DFT results

a mean-field microkinetic model on r²SCAN+rVV10//rev-vdW-DF2 (worse than guessing on published processes) predicts that ABC-type thermal ALD of Rh on Rh(111) (A = CpRh(η4-butadiene), B = O<sub>2</sub>, C = CH<sub>3</sub>OH) (doses: 10 Pa for 2 s then 100 Pa for 10 s then 100 Pa for 10 s, with 5 s purges) (remark: this model missed its lab check; the precursor already loosens a ligand as it lands; the model has no sink for the precursor's carbon, so any that stays limits growth; the slab's lower magnetic state isn't used; self-limited growth, with solid C favoured) has a net areal density of Rh atoms added per cycle at 200 °C of 3.0 atoms/nm².
a mean-field microkinetic model on rev-vdW-DF2 (worse than guessing on published processes) predicts that RhSi thermal ALD with sequential RhH(PF<sub>3</sub>)<sub>4</sub>, SiHCl<sub>3</sub> and H<sub>2</sub> pulses on Si-terminated RhSi(011) (MnP-type cell with b < a < c) (doses: 10 Pa for 2 s then 100 Pa for 10 s then 100 Pa for 10 s, with 5 s purges) (remark: this model missed its lab check; growth from the precursor alone may be false; no growth of RhSi; that may be false, as this functional puts deposition too far uphill) has a net areal density of Rh atoms added per cycle at 100 °C of 0.00 atoms/nm² and a net areal density of Si atoms added per cycle at 100 °C of 0.00 atoms/nm².